First-principles data

According to r2SCAN+rVV10, PbO (Pmn21) has a density of 9.86 g/cm³, an energy above competing phases of 35 meV/atom and a cohesive energy of 4.21 eV/atom. Experiment gives PbO (phase not stated) a density of 9.5 g/cm³ (given as specific gravity) and a cohesive energy of 3.43 eV per atom (heats of formation).
At the DFT-HSE06 level, ErGeNbO6 (P312, #149) (remark: 4f levels left out) shows a calculated band gap of 4.67 eV.
At the rev-vdW-DF2 level, Cu5Li12Cl9 (Amm2, #38) shows a density of 2.91 g/cm³ and a states at Fermi level of 0.10 per eV per atom.
According to DFT-r2SCAN, TlNbZrC (P6_3mc, #186) has a density of 9.69 g/cm³, a cohesive energy of 6.02 eV/atom and a states at Fermi level of 0.296 per eV per atom.
According to r2SCAN+rVV10, InBF4 (F-43m) has a formation energy of -2.65 eV/atom.
At the DFT-r2SCAN level, SrBeSi (P63/mmc) shows a formation energy of -0.33 eV/atom.
At the anisotropic Eliashberg theory in PBEsol level, Lu2Au3 (I4/mmm) shows a superconducting temperature by anisotropic Eliashberg theory of 0.0 K.
According to DFT-r2SCAN, LiAlSe2O6 (P3, #143) has a density of 3.83 g/cm³, an energy above competing phases of 54 meV/atom and a cohesive energy of 4.40 eV/atom.
At the r2SCAN+rVV10 level, Ta2PdSe5 (Cmcm, #63) shows a formation energy of -0.79 eV/atom.
According to DFT-r2SCAN, Al6Ga (R-3m, #166) has a formation energy of 0.04 eV/atom.
At the r2SCAN+rVV10 level, Hg2RbPBr2 (P-4m2, #115) shows a density-of-states mass of the electrons of 0.21 mₑ, an electron mass in the lightest direction of 0.18 mₑ, an electron mass in the heaviest direction of 0.32 mₑ, an electrons' distance to the next band at their edge of 1.51 eV, a density-of-states mass of the holes of 3.33 mₑ and a hole mass in the lightest direction of 0.30 mₑ.
According to r2SCAN, at 300 K with vibrations, TiLi4GeO6 (Cm, #8) has a volume at 300 K with vibrations by r2SCAN of 11.04 Å³ per atom.
At the r2SCAN+D4 level, β-antimony tribromide shows a density of 4.33 g/cm³ and an energy above competing phases of 7 meV/atom. Experimentally, SbBr3 (phase not stated) has a density of 4.35 g/cm³ (298 K).
At the r2SCAN+rVV10 level, SrLaBr5 (P21/m) shows a lowest optical vibration of 30 cm⁻¹ and a top vibration frequency of 196 cm⁻¹.
At the HSE06, on the structure from r2SCAN, of the electrons alone, at long wavelengths level, RbNaTa2O6 (R3m) shows a refractive index in HSE06 of 2.094 and a birefringence in HSE06 of 0.020.
According to DFT-HSE06, SnPtO4 (P2/m, #10) has a calculated band gap of 1.54 eV.
According to DFT-r2SCAN, TiMg2S4 (Cmmm, #65) has a net magnetic moment of 0.00 μB/atom.
According to r2SCAN+rVV10, PbTe (R-3m) has a formation energy of -0.47 eV/atom. In the lab, PbTe (Fm-3m) shows a formation enthalpy of -70.7 kJ/mol (298 K).
According to DFT-r2SCAN, AgAcPo2 (P2_1/c, #14) has a formation energy of -1.02 eV/atom.
According to DFT-r2SCAN, PbHgMg (P4mm, #99) has a formation energy of -0.12 eV/atom.
At the DFT-r2SCAN level, potassium lutetium double phosphate (P-3m1, #164) shows a net magnetic moment of 0.00 μB/atom.
At the DFT-HSE06 level, Rb2O2·2H2O (Immm, #71) shows a calculated least direct gap of 4.83 eV.
At the r2SCAN+rVV10 level, NaK2BP2 (Immm, #71) shows a calculated least direct gap of 1.70 eV.
At the BEEF-vdW level, Pd2ThLaSi6 (P4mm, #99) (compare: elements) shows a formation energy in BEEF-vdW of -0.632 eV per atom and a spread of the formation energy over BEEF-vdW's ensemble of 0.163 eV per atom.
At the r2SCAN+rVV10 level, NaSrP (P-62m) (remark: without LO-TO splitting) shows a highest zone-center phonon frequency of 252 cm-1.
According to DFT-r2SCAN, rhombohedral KNbO3 (R3m) has a density of 4.59 g/cm³, an energy above competing phases of -65 meV/atom and a cohesive energy of 5.94 eV/atom. In the lab, KNbO3 (orthorhombic, Amm2) shows a density of 4.617 g/cm³.
At the Boltzmann equation in PET-MAD, on a structure that the potential relaxed and DFT didn't level, PaLaN2Se (I4mm, #107) (temperature: 300) shows a mean lattice thermal conductivity at 300 K by the Boltzmann equation in a learned potential of 7.32 W/(m K), a lattice thermal conductivity in its best direction at 300 K by the Boltzmann equation in a learned potential of 10.17 W/(m K), a lattice thermal conductivity in its worst direction at 300 K by the Boltzmann equation in a learned potential of 1.62 W/(m K), a ratio of the best direction's lattice thermal conductivity to the worst's at 300 K by the Boltzmann equation in a learned potential of 6.28, a mean lattice thermal conductivity with one isotope of each element at 300 K by the Boltzmann equation in a learned potential of 7.36 W/(m K) and a mean width of the phonons, as a share of their frequency, at 300 K by the Boltzmann equation in a learned potential of 1.8 %.
According to DFT-HSE06, KLi2Sb (Fm-3m) has a formation energy of -0.58 eV/atom.
At the DFT-HSE06 level, Ba2LuAsO6 (Fm-3m) shows a net magnetic moment of 0.00 μB/atom.
According to r2SCAN+D4, ScOBr (Pmmn) (gap: own, wavelength: 589, thickness: 500) has a calculated height of the onset of absorption above the band gap of 0.36 eV, a calculated Kane energy of the transition across the least direct gap of 0.21 eV, a spread of the onset of absorption between polarisations of 0.25 eV, an absorption coefficient at 589 nm of 0.00 per μm, a limiting solar efficiency of a film 500 nm thick of 0.0 % and a refractive index at 589 nm of 2.08.
At the r2SCAN+D4 level, Sc2CF2 (P-3m1, #164) shows a net magnetic moment of 0.00 μB/atom.
At the DFT-r2SCAN level, TiTc3 (P4/mmm) shows a formation energy of -0.29 eV/atom.